[r2SCAN+rVV10] α-cristobalite SiO2(101) with 4.9 single silanols per nm², surface O atom (bonded to Si, and to Mg of the adsorbate; 0.3 Å below the adsorbate-free surface's top heavy atom) beside the adsorbed product of the step O-Mg(C5H5)* + H2O → O-Mg(OH)* + CpH (earlier: MgCp2 binds at O-H and loses Cp as CpH), coverage 0.61 per nm² (remark: the product may have lower forms): O–Si bond length = 1.57 Å, substrate–adsorbate bond distance d(O–Mg) = 1.85 Å